At the r²SCAN level, UMn2 (Fd-3m) shows a first-neighbor distance r(Mn–Mn) of 2.58 Å and a nearest-neighbour bond length d(U–Mn) of 3.03 Å.
At the r2SCAN+rVV10 level, Cs₂Mn₃Te₄ (Ibam, #72) shows a nearest-neighbour bond length d(Mn–Te) of 2.71 Å and a nearest-neighbour bond length d(Cs–Te) of 3.89 Å.
At the r²SCAN level, C₃Ga₃Ta₄W₂ (C2/c, #15) shows a nearest-neighbour bond length d(W–C) of 2.13 Å, a nearest-neighbour bond length d(Ta–C) of 2.16 Å and a nearest-neighbour bond length d(W–Ga) of 2.74 Å.
At the r²SCAN level, AsS₃Sc₆ (P2₁/m, #11) shows a nearest-neighbour bond length d(Sc–S) of 2.49 Å and a nearest-neighbour bond length d(Sc–As) of 2.72 Å.
According to r²SCAN, GeO₃RbTl (P1̄, #2) has a nearest-neighbour bond length d(Ge–O) of 1.72 Å, a nearest-neighbour bond length d(Tl–O) of 2.46 Å and a nearest-neighbour bond length d(Rb–O) of 2.86 Å.
According to r²SCAN, BaCaPtSr₂ (P4/mmm, #123) has a nearest-neighbour bond length d(Ca–Pt) of 2.90 Å, a nearest-neighbour bond length d(Sr–Pt) of 3.04 Å and a nearest-neighbour bond length d(Ba–Sr) of 4.20 Å.
According to r²SCAN, Al₃FeIr₂ (P4/mmm, #123) has a nearest-neighbour bond length d(Fe–Al) of 2.47 Å and a nearest-neighbour bond length d(Ir–Al) of 2.57 Å.
According to r2SCAN+rVV10, RbSe₂Y (P6₃/mmc, #194) has a nearest-neighbour bond length d(Y–Se) of 2.88 Å and a nearest-neighbour bond length d(Rb–Se) of 3.40 Å.
At the r2SCAN+rVV10 level, C5H5Cl2Ru (C2/c) shows a nearest-neighbour bond length d(C–H) of 1.08 Å, a nearest-neighbour bond length d(Ru–C) of 2.14 Å and a nearest-neighbour bond length d(Ru–Cl) of 2.36 Å.
At the r²SCAN level, AuPt₂Sr₈ (C2/m, #12) shows a nearest-neighbour bond length d(Sr–Au) of 3.04 Å and a nearest-neighbour bond length d(Sr–Pt) of 3.05 Å.
According to r²SCAN, Al₄CuNi₃Y₂ (P4̄m2, #115) has a nearest-neighbour bond length d(Ni–Al) of 2.35 Å, a nearest-neighbour bond length d(Cu–Al) of 2.40 Å and a nearest-neighbour bond length d(Y–Al) of 3.14 Å.
According to r2SCAN+rVV10, C₇H₆ClN₃ (P2₁/c, #14) has a nearest-neighbour bond length d(C–H) of 1.08 Å, a first-neighbor distance r(N–N) of 1.29 Å, a nearest-neighbour bond length d(C–N) of 1.36 Å and a nearest-neighbour bond length d(C–Cl) of 1.82 Å.
According to r²SCAN, CuS2O7 (P-1) has a nearest-neighbour bond length d(S–O) of 1.43 Å and a nearest-neighbour bond length d(Cu–O) of 1.95 Å.
According to r²SCAN, AuMo₄V₅ (P4/mmm, #123) has a nearest-neighbour bond length d(V–Mo) of 2.59 Å and a nearest-neighbour bond length d(V–Au) of 2.77 Å.
According to r2SCAN+rVV10, AgGaI₄O₁₂ (P1̄, #2) has a nearest-neighbour bond length d(I–O) of 1.80 Å, a nearest-neighbour bond length d(Ga–O) of 1.93 Å and a nearest-neighbour bond length d(Ag–O) of 2.43 Å.
At the r²SCAN level, Cs3(BF4)F2 (Cmc21) shows a nearest-neighbour bond length d(B–F) of 1.40 Å and a nearest-neighbour bond length d(Cs–F) of 2.72 Å.
At the r²SCAN level, Al₃Pd₄Sc (R3̄m, #166) shows a nearest-neighbour bond length d(Pd–Al) of 2.57 Å and a nearest-neighbour bond length d(Sc–Pd) of 2.74 Å.
According to r2SCAN+rVV10, C₁₈H₁₃F₃INO₂ (P1̄, #2) has a nearest-neighbour bond length d(C–H) of 1.08 Å, a nearest-neighbour bond length d(C–N) of 1.31 Å, a nearest-neighbour bond length d(C–F) of 1.34 Å, a nearest-neighbour bond length d(C–O) of 1.35 Å, a first-neighbor distance r(C–C) of 1.37 Å and a nearest-neighbour bond length d(C–I) of 2.11 Å.
According to r²SCAN, LiO₈Pa₂Ta (Cmmm, #65) has a nearest-neighbour bond length d(Ta–O) of 1.99 Å, a nearest-neighbour bond length d(Li–O) of 2.05 Å and a nearest-neighbour bond length d(Pa–O) of 2.14 Å.
According to r2SCAN+rVV10, Bi₂CaSb (P4/mmm, #123) has a first-neighbor distance r(Bi–Bi) of 3.37 Å and a nearest-neighbour bond length d(Ca–Sb) of 3.37 Å.
According to r2SCAN+U, CsFeP2O7 (P21/c) has a nearest-neighbour bond length d(P–O) of 1.50 Å, a nearest-neighbour bond length d(Fe–O) of 1.99 Å and a nearest-neighbour bond length d(Cs–O) of 2.98 Å.
According to r²SCAN, AlCa₂Rh₅Si₂ (P4/mbm, #127) has a nearest-neighbour bond length d(Rh–Si) of 2.36 Å, a nearest-neighbour bond length d(Rh–Al) of 2.68 Å and a nearest-neighbour bond length d(Ca–Si) of 2.81 Å.
At the r²SCAN level, Al₃EuPd₂ (P6/mmm, #191) shows a nearest-neighbour bond length d(Pd–Al) of 2.59 Å and a nearest-neighbour bond length d(Eu–Pd) of 3.02 Å.
According to r2SCAN+rVV10, C₄H₁₀N₈O₆ (P1̄, #2) has a nearest-neighbour bond length d(H–O) of 0.98 Å, a nearest-neighbour bond length d(H–N) of 1.01 Å, a nearest-neighbour bond length d(O–N) of 1.24 Å, a nearest-neighbour bond length d(C–O) of 1.25 Å and a nearest-neighbour bond length d(C–N) of 1.32 Å.